* orthorhombic BiAuRb$_{2}$ (Cmcm): r2SCAN with spin-orbit coupling E$_{g}$ (r2SCAN+SOC) 1.24 eV